[MACE-MPA-0 (machine-learned potential)] Mg2CdP2 (P-4m2, no. 115): formation energy per atom = -0.36 eV atom⁻¹
[DFT-LDA] ZrSSe, freestanding sheet, 2L, parallel, top-layer S over bottom-layer Zr: binding energy per unit area between the two layers = 0.163 J/m^2